First-principles data

HSE06 predicts that Ir on Mg's site in MgZn7Se8 in F-43m (an ordered alloy) has a luminescence band width at room temperature for capture of an electron by the defect with charge +1 of 0.34 eV.

HSE06 predicts that substitutional Ag on the Al site in Al₇GaN₈ in Cm (alloy with ordered site occupancy, 2a crystallographic site with 4 adjacent nitrogen atoms, 1.90 Å away on average) has a luminescence band width at room temperature for capture of an electron by the defect with charge -1 of 0.54 eV.

DD-RSH-CAM gives substitutional Bi on the Cd site in CdMg₃Te₄ in P4̄3m (ordered phase of the alloy) a photoluminescence linewidth at room temperature for recombination of a valence-band hole with the defect in charge state 0 of 0.50 eV.

HSE06 gives Rh on Li's site in ferroelectric LiTaO3 in R3c (remark: a charge may not be stable) a photoluminescence linewidth at room temperature for recombination of a valence-band hole with the defect in charge state +1 of 0.79 eV.